DFT results

HSE06+D3(BJ) predicts that HfSe2 (R-3m, No. 166) (under an applied pressure of 0.5 GPa) has a calculated bandgap energy of 0.97 eV. As measured, HfSe2 (1T) at ambient pressure has a band gap of 1.1 eV (indirect).
HSE06 predicts that AgCu2SbTe4 (I-42m, No. 121) (-1.5% biaxial strain parallel to (110)) (remark: doubtful) has a calculated minimum direct energy gap of 0.334 eV.